Calculated properties

According to HSE06, AgSO$_{4}$·H$_{2}$O (P$\bar{1}$, no. 2) has a calculated band gap E$_{g}$ of 2.16 eV.